DFT results

According to DFT (PBEsol), the Mn-Fe-Ni compound Mn2Fe2Ni3 (I4mm) (remark: doubtful) has a lattice parameter a of 2.436 Å and a length of lattice vector c of 24.57 Å.